Compound; Space group; System; Method; V/N [Å^3/atom]
Sr3MgO4; Pm-3m; -; PBEsol; 15.5
Ni-Co compound Ni3Co; P6_3/mmc; +2.4% (0001) biaxial strain; PET-OMat-S (machine-learned potential); 11.2